Calculated properties

| Crystal | Space group | System | Functional | Remark | Result |
|---|---|---|---|---|---|
| CuGe$_4$Se$_3$Te$_2$ | I4mm | at a pressure of 4 GPa | DFT-r2SCAN | - | average DOS within approximately ±0.2 eV of the Fermi level 0.333 states/eV per atom |
| AuRhScSn | I$\bar{4}$m2 | - | LAK | - | average DOS within approximately ±0.2 eV of the Fermi level 0.536 states/eV per atom; avg. Fermi velocity v$_F$ 3.939 10⁵ m/s |
| Au$_8$In | I4/mmm | in the Pd$_8$In lattice | DFT-PBEsol | doubtful | average DOS within approximately ±0.2 eV of the Fermi level 0.295 states/eV per atom |
| Cu$_2$MoPt$_3$ | P4/mmm | under biaxial strain of +0.5% in the (001) plane | vdW-DF-C09 | - | average DOS within approximately ±0.2 eV of the Fermi level 0.612 states/eV per atom |
| CrCuTa$_2$ | P4/mmm | - | OFR2 | - | average DOS within approximately ±0.2 eV of the Fermi level 0.902 states/eV per atom; avg. Fermi velocity v$_F$ 2.919 10⁵ m/s |
| Al$_4$Co$_5$Ti | P4/mmm | uniaxial strain ε = +3% along [110] | DFT-r2SCAN | - | average DOS within approximately ±0.2 eV of the Fermi level 0.406 states/eV per atom; spin polarisation near the Fermi level 56.94 %; largest single-site spin moment (m$_{max}$) 0.706 Bohr magnetons |
| BaAgCuBi2 | P4/nmm | - | DFT-PBEsol | - | average DOS within approximately ±0.2 eV of the Fermi level 0.377 states/eV per atom |
| CrIr$_7$ | Fm$\bar{3}$m | - | PBEsol+SOC | - | average DOS within approximately ±0.2 eV of the Fermi level 0.912 states/eV per atom; largest single-site spin moment (m$_{max}$) 1.806 Bohr magnetons; maximum absolute site-resolved orbital moment m$_{orb}$ 0.069 Bohr magnetons |
| BiTi | Pm$\bar{3}$m | - | optB88-vdW | - | average DOS within approximately ±0.2 eV of the Fermi level 1.435 states/eV per atom; avg. Fermi velocity v$_F$ 3.110 10⁵ m/s |
| InSeTl | C2/m | - | DFT (LDA) | - | average DOS within approximately ±0.2 eV of the Fermi level 0.231 states/eV per atom |
| Ni$_2$RuSi$_4$W$_2$ | P3m1 | - | OFR2 | - | average DOS within approximately ±0.2 eV of the Fermi level 0.427 states/eV per atom |
| NbW2Al6 | C222 | - | DFT-PBEsol | - | average DOS within approximately ±0.2 eV of the Fermi level 0.766 states/eV per atom |
| δ′-NbN | P63/mmc | +3% uniaxial strain along [11-20] | HISS+SOC | - | average DOS within approximately ±0.2 eV of the Fermi level 0.123 states/eV per atom |
| Ba$_2$CoNPt | P4/mmm | - | DFT-HSE06 | not the ground state; doubtful | average DOS within approximately ±0.2 eV of the Fermi level 0.303 states/eV per atom; VRH shear modulus G 29.13 GPa; aggregate Young's modulus Y (VRH) 76.91 GPa; c$_{11}$ 115.3 GPa; c$_{12}$ 39.24 GPa; c$_{13}$ 27.90 GPa |
| Co$_4$Cu$_3$Ti | I4/mmm | at a pressure of 9 GPa | GAM | doubtful | average DOS within approximately ±0.2 eV of the Fermi level 1.152 states/eV per atom; spin polarisation near the Fermi level -72.46 %; largest single-site spin moment (m$_{max}$) 1.591 Bohr magnetons |
| Al$_3$Rh | P6$_3$/mmc | - | OFR2 | - | average DOS within approximately ±0.2 eV of the Fermi level 0.193 states/eV per atom |
| AlFe$_2$GaMn$_4$ | Pmmm | - | vdW-DF-cx | doubtful: the average over energy may be far from the value at the Fermi level itself, and can even change the other way | average DOS within approximately ±0.2 eV of the Fermi level 0.801 states/eV per atom |
| GeRhSc | P$\bar{6}$2m | uniaxial strain ε = -0.8% along [11$\bar{2}$0] | DFT-PBEsol | - | average DOS within approximately ±0.2 eV of the Fermi level 0.403 states/eV per atom; strain energy 0.674 meV atom⁻¹; uniaxial stress (tension positive) -1.575 GPa |
| C$_2$SiW | R3m | uniaxial strain ε = +0.8% along [1$\bar{1}$00] | DFT-r2SCAN | - | average DOS within approximately ±0.2 eV of the Fermi level 0.389 states/eV per atom; avg. Fermi velocity v$_F$ 3.490 10⁵ m/s; strain energy 0.819 meV atom⁻¹; uniaxial stress (tension positive) 2.899 GPa |
| Ru$_7$Ti | Fm$\bar{3}$m | - | DFT (LDA) | - | average DOS within approximately ±0.2 eV of the Fermi level 1.095 states/eV per atom |
| CrMo$_6$V | Cmmm | - | vdW-DF2 | - | average DOS within approximately ±0.2 eV of the Fermi level 0.686 states/eV per atom |
| As$_2$CoZr$_2$ | P6$_3$/mmc | - | optB88-vdW | - | average DOS within approximately ±0.2 eV of the Fermi level 0.568 states/eV per atom; largest single-site spin moment (m$_{max}$) 0.435 Bohr magnetons |
| Mo$_2$Ru$_5$ | R$\bar{3}$m | - | DFT-r2SCAN | - | average DOS within approximately ±0.2 eV of the Fermi level 1.110 states/eV per atom |
| Ca2WTiO6 | C2/m | - | DFT-r2SCAN | - | average DOS within approximately ±0.2 eV of the Fermi level 0.340 states/eV per atom |